{"compound": "outdiffusion of hydrogen at the NiAl(100) surface with Al termination", "system": "1.5 H atoms/nm², from its most stable site up to 2.15 Å deep to that on the surface, no tunneling", "method": "RPBE + harmonic transition-state theory on rescaled rev-vdW-DF2 geometries and vibrations", "remark": "not checked against measurements", "log10 of the rate constant in s⁻¹ (200 °C)": 12.0, "log10 of the rate constant in s⁻¹ (300 °C)": 12.2, "log10 of the rate constant in s⁻¹ (400 °C)": 12.3}
{"compound": "GaAl₃P₄", "space_group": "P4̄3m", "system": "molybdenum interstitial defect, an ordered alloy", "method": "G0W0@r²SCAN + r²SCAN relaxation energies", "remark": "a lower state may be missing; less sure for a partly filled d or f shell; not converged with the cell's size; not checked against measurements", "transition level above valence band (+1/0) [eV]": 1.26}
{"compound": "loss of H⁺ from [Au(C₆H₅N₃)(H₂O)]⁺ to give [Au(C₆H₄N₃)(H₂O)] in water", "system": "ligand, in any protonation state: benzotriazole", "method": "r²SCAN-D4/SMD//B3LYP-D4 with no outer waters and a literature proton hydration energy", "remark": "the same calculation in ωB97M-V/SMD missed its lab check; the method's mean absolute error on like measurements is 4.0 log units", "pKa at 25 °C": 3.3}
{"compound": "diamond cubic Si", "system": "ruthenium interstitial defect, net spin 1 μB at charge +1 and 2 μB at charge 0", "method": "HSE06 hybrid DFT", "remark": "such values missed their lab check", "emission width at 0 K (electron capture at charge +1) [eV]": 0.06, "emission width at 0 K (hole capture at charge 0) [eV]": 0.06}
{"compound": "Ge(001)-(2×1):Cl", "system": "reaction Si2H6(g) + Cl* → SiH3* + SiH3Cl(g) (exchange with a surface group; the two bonds swap partners) at a surface Sn atom next to Ge, 2.56 nm² cell", "method": "transition-state theory on ωB97M-V//r²SCAN+rVV10 with a CCSD(T) cluster correction", "remark": "not checked against measurements", "log10 of the rate of crossing the barrier in s⁻¹ (from the gas at 1 Torr, per free site, 300 °C)": -15.3, "log10 of the rate of crossing the barrier in s⁻¹ (from the gas at 1 Torr, per free site, 400 °C)": -12.8, "log10 of the rate of crossing the barrier in s⁻¹ (from the gas at 1 Torr, per free site, 500 °C)": -10.9, "log10 of the rate constant of crossing the barrier in s⁻¹ (from the adsorbed state, 300 °C)": -7.1, "log10 of the rate constant of crossing the barrier in s⁻¹ (from the adsorbed state, 400 °C)": -4.2, "log10 of the rate constant of crossing the barrier in s⁻¹ (from the adsorbed state, 500 °C)": -2.0}
{"compound": "fluorinated monoclinic HfO₂(001) surface with 7.6 bridging F atoms per nm²", "system": "C atom (bonded to 3 H and Si, and to Hf of the surface) of intact adsorbed SiMe3(NHSiMe3), coverage 0.95 per nm²", "method": "HSE06 ΔSCF on r²SCAN+rVV10 geometries", "remark": "its lab check passed, but had no case like this; one of several forms of this termination; the surface is metastable, as it has a lower form", "core-level C 1s binding energy (from the vacuum level of the adsorbate-free surface, calibrated to one measured line) [eV]": 289.61}
{"compound": "LiF bulk phase", "space_group": "Fm-3m", "system": "etch reaction LiF(s) + iPrOH(g) → Li(OiPr)(g) + HF(g)", "method": "r²SCAN+rVV10", "overall reaction energy per atom removed [eV]": 3.73}
{"compound": "reaction Zr(CH3CH(CH2)CH3)Br3* → Zr(CH3C(CH2)CH3)Br3* + H* on Al-terminated D023-ZrAl3(110)", "method": "RPBE//rev-vdW-DF2", "remark": "this method puts whole depositions too far uphill", "reaction energy (each species adsorbed separately) [eV]": 0.19}
{"compound": "VN", "space_group": "P-6m2", "system": "Be migration by the vacancy mechanism, on V's site, paired with a vacancy of V", "method": "r2SCAN meta-GGA", "remark": "a structure wasn't relaxed in its final electronic state", "Bader charge of Be (in the lowest state) [e]": 1.72, "magnetic moment of Be (in the lowest state) [μB]": 0.04, "relaxation volume (in the lowest state) [Å³]": -0.9, "shortest Be-N distance (in the lowest state) [Å]": 1.64}
{"compound": "gas-phase ligand-exchange reaction RhF₆ + BCl₃ → RhClF₅ + BCl₂F", "method": "PBE0-D3(BJ)//ωB97X-D3(BJ)", "remark": "not checked against measurements", "reaction enthalpy at 298 K [kJ/mol]": -94.9}
{"compound": "HfN", "space_group": "Fm-3m", "system": "Fe migration by the interstitial mechanism", "method": "PBEsol on r²SCAN geometries", "remark": "not checked against measurements", "migration barrier (in all three dimensions) [eV]": 0.32, "solution energy at the highest saddle (against bulk Fe) [eV]": 7.29, "energy of the true interstitial above the lowest form, where it takes a host atom's site [eV]": 0.00, "migration barrier as a true interstitial, never resting on a host atom's site [eV]": 0.32}
{"compound": "F on O's site in amorphous In-Zn oxide (In:Zn = 1:3)", "system": "at an O site originally bonded to Zn at 1.92 Å, Zn at 1.96 Å, Zn at 1.99 Å, Zn at 2.02 Å", "method": "HSE06 (relaxed in HSE06)", "remark": "a learned potential made the glass; not checked against measurements; one site in one model; includes a lasting rearrangement of the glass", "Fermi level, counted upwards from the conduction band minimum, at which the ion takes two electrons and parts into a neutral O vacancy and a distant ion (charge +1) [eV]": 0.89}
{"compound": "initially clean α-Al₂O₃(11̄02) surface after adsorption of 12.3 HF molecules per nm²", "system": "1.22 nm² cell", "method": "r²SCAN+rVV10", "remark": "a rebuilt layer, which a real surface needn't reach", "number of broken back bonds in the cell": 20}
{"compound": "TiSi", "space_group": "Pnma", "system": "self-supporting film (orientation (001), thickness 1.75 nm), 28 atomic layers, both faces Si/Ti-terminated and cut 1.13 Å above the next Si/Ti layer, 300 K, current along [010], by projection on atomic spheres", "method": "r2SCAN meta-GGA", "share of the ballistic conductance (layer 1 from the top, Ti) [%]": 9.0, "share of the ballistic conductance (layer 2 from the top, Si) [%]": 0.4, "share of the ballistic conductance (layer 3 from the top, Si) [%]": 0.5, "share of the ballistic conductance (layer 4 from the top, Ti) [%]": 7.7, "share of the ballistic conductance (layer 5 from the top, Ti) [%]": 6.4, "share of the ballistic conductance (layer 6 from the top, Si) [%]": 0.5}
{"compound": "reaction Al(N(CH3)2)(acac)* → Al(acac)* + N(CH3)2* on Al/Cu-terminated θ-CuAl2(101)", "system": "acac: acetylacetonate", "method": "harmonic transition-state theory on optB88-vdW//rev-vdW-DF2", "remark": "the same calculation in rev-vdW-DF2 missed its lab check on barriers", "log10 of the forward rate constant in s⁻¹ (200 °C)": 4.2, "log10 of the forward rate constant in s⁻¹ (300 °C)": 6.1, "log10 of the forward rate constant in s⁻¹ (400 °C)": 7.4, "log10 of the backward rate constant in s⁻¹ (300 °C, per site at unit coverages)": 11.5}
{"compound": "CuAu-ordered GaAlAs2", "space_group": "P-4m2", "system": "Ni on Al's site, an ordered alloy, with the pure elements as reservoirs", "method": "HSE06 hybrid DFT", "remark": "a hybrid suits this metal reservoir poorly; not checked against measurements", "formation energy with Fermi level in mid gap [eV]": 1.48, "most stable charge with Fermi level in mid gap [e]": -1, "formation energy with Fermi level at valence band top (charge 0) [eV]": 2.03, "formation energy with Fermi level at valence band top (charge -1) [eV]": 2.40, "formation energy with Fermi level at valence band top (charge -2) [eV]": 3.98}
{"compound": "Si-Si bond breaking in SiF₂-Si by F⁻/NH₄⁺ in water, edge site, ten-atom Si cage with H termination, (100)-face cluster model", "system": "3 further explicit waters, etchant at 1 mol/L, its parts already together, associative path", "method": "ωB97M-V/SMD//B3LYP-D4", "remark": "this method missed its lab check; no saddle was found, so a constrained structure stands in for it", "electronic energy of the second transition state relative to the separated reactants (Si-Si breaks) [kJ/mol]": -33.5}
{"compound": "OH-terminated bixbyite In₂O₃(111) with a bridging OH density of 3.4 nm⁻²", "system": "surface O atom (bonded to 2 H and In; donating an H bond to Cl, donating an H bond to O; 0.6 Å above the adsorbate-free surface's top heavy atom) beside reacted HCl (split into Cl (on In) and H (on O)), coverage 0.56 per nm²", "method": "PBEsol ΔSCF on r²SCAN+rVV10 geometries", "remark": "its lab check passed, but had no case like this; other products may be lower", "core-level O 1s binding energy (from the vacuum level of the adsorbate-free surface, calibrated to one measured line) [eV]": 537.66, "core-level O 1s binding-energy shift (relative to the substrate's own line) [eV]": 3.60}
{"compound": "clean h-La₂O₃(0001) surface", "system": "ordered monolayer of the thiol C12H26S (R-SH → RS* + H*, R = dodecyl, H* on a surface anion), 3.74 molecules per nm², 2 per cell", "method": "rev-vdW-DF2", "remark": "this kind of calculation missed its lab check; such tilts were far too large; includes a rearrangement of the surface", "mean tilt of the tails from the surface normal [degrees]": 47.5}
{"compound": "gas-phase dissociative ionization e⁻ + HfEt(NMe2)2 → HfEt(NMe2) + NMe2⁺ (rearranged) + 2 e⁻", "method": "ωB97M-V//ωB97X-D3(BJ)", "remark": "not checked against measurements; the spin-orbit correction may lower a closed shell slightly too much", "thermochemical threshold energy at 0 K [eV]": 9.52}
{"compound": "C on N's site with added H near the interface of Al2O3 on GaN(0001)", "system": "4.1 Å into the GaN from interface 1, the Ga face, (0001), of GaN against Al2O3", "method": "r2SCAN meta-GGA", "remark": "one site in one model; shallow levels aren't counted", "stable charge across the gap of GaN [e]": 0.00}
{"compound": "amorphous indium-gallium oxide (2:1 In:Ga)", "system": "In atom (bonded to 6 O; 3.02 Å from the defect) at an O vacancy holding two H (charge 0; as two H on metals; the missing O was bonded to 1 In and 2 Ga; nearest metals Ga at 1.9 Å, Ga at 2.0 Å, In at 2.5 Å, In at 3.1 Å and In at 3.3 Å)", "method": "HSE06 on r²SCAN geometries", "remark": "such values missed their lab check, which had only other elements; a learned potential made the glass; the sign means little, as η is near 1", "quadrupole coupling C_Q of ¹¹⁵In [MHz]": 227}
{"compound": "a-In–Ga–Zn–O with cation ratio In:Ga:Zn = 4:1:1", "system": "In atom (bonded to 6 O; 3.89 Å from the defect) at an O vacancy holding one H (charge -1; as H on metal; the missing O was bonded to 4 In; nearest metals In at 1.6 Å, In at 2.0 Å, In at 2.3 Å, In at 2.7 Å and In at 3.8 Å)", "method": "r2SCAN meta-GGA", "remark": "such values missed their lab check, which had only other elements; a learned potential made the glass; it may ionize in a larger cell; metals trap two of the electrons, and in HSE06 such forms are almost never as stable as charge +1", "quadrupole coupling C_Q of ¹¹⁵In [MHz]": -202, "field-gradient asymmetry η": 0.60}
{"compound": "TiSi₂", "space_group": "Fddd", "system": "one Ar atom captured by the Ti monovacancy, Ar next to 4 Ti and 10 Si, one Si atom moved from its own site to a site of Ti, including the vacancy's formation, Ar taken from Ar gas, removed Ti referred to the pure element", "method": "r2SCAN meta-GGA", "remark": "not checked against measurements", "solution energy (without zero-point energy) [eV]": 9.63, "solution energy (with zero-point energy) [eV]": 9.67}